Task: estimate the r2SCAN+rVV10 result for Si2Cl6 adsorbed on a full inhibitor layer of (dimethylamino)trimethylsilane (bound by SiMe3(NMe2) + H* → SiC3H9* + C2H7N; 2.8 per nm²) on amorphous SiO2 surface with an OH density of 4.1 nm⁻² (cell footprint 1.45 nm²) (remark: one patch of a glass that a learned potential made; the slab has a lower form).
Answer: closest Cl···H contact, Cl of the molecule to H of an inhibitor 2.81 Å, precursor Si height above the top non-hydrogen atom of the undisturbed layer 1.3 Å and net Bader charge on the adsorbed molecule 0.00 e

Task: estimate the r2SCAN+rVV10 result for HfCl4 adsorbed on a full inhibitor layer of 1-octanethiol (bound by OctSH → C8H17S* + ½ H2; 6.1 per nm²), less one molecule per cell, on bare copper(111) (cell footprint 1.48 nm²).
Answer: closest Cl···H contact, Cl of the molecule to H of an inhibitor 2.90 Å, precursor Hf height above the top non-hydrogen atom of the undisturbed layer 1.6 Å and net Bader charge on the adsorbed molecule 0.01 e

Task: estimate the r2SCAN+rVV10 result for WCl5 adsorbed on a full inhibitor layer of aniline (bound by aniline → C6H6N* + ½ H2; 4.5 per nm²) on bare (100) face of TiN (cell footprint 1.78 nm²) (remark: its electronic state is in doubt; the adsorbed precursor is ionized, so this holds only at about one per cell).
Answer: closest Cl···H contact, Cl of the molecule to H of an inhibitor 2.71 Å, precursor W height above the top non-hydrogen atom of the undisturbed layer 3.6 Å and net Bader charge on the adsorbed molecule -0.47 e

Q: What does r2SCAN+rVV10 give for MoCl5 adsorbed on a full inhibitor layer of pinacolborane (bound by HBpin → BC6H12O2* + ½ H2; 2.6 per nm²) on bare Mo(110) (1.54 nm² cell) (remark: the adsorbed precursor is ionized, so this holds only at about one per cell)?
A: The closest Cl···H contact, Cl of the molecule to H of an inhibitor is 2.59 Å, the precursor Mo height above the top non-hydrogen atom of the undisturbed layer is 2.8 Å and the net Bader charge on the adsorbed molecule is -0.88 e.

Task: estimate the r2SCAN+rVV10 result for MoCl5 adsorbed on a full inhibitor layer of benzotriazole (bound by benzotriazole → C6H5N3*; 2.0 per nm²) on bare tungsten(110) (cell footprint 1.48 nm²).
Answer: closest Cl···H contact, Cl of the molecule to H of an inhibitor 2.19 Å, shortest Cl–W distance between the molecule and the surface (Cl in the molecule, W in the surface) 2.60 Å, closest Mo···N contact, Mo of the molecule to N of an inhibitor 2.30 Å, precursor Mo height above the top non-hydrogen atom of the undisturbed layer 0.3 Å and net Bader charge on the adsorbed molecule -0.95 e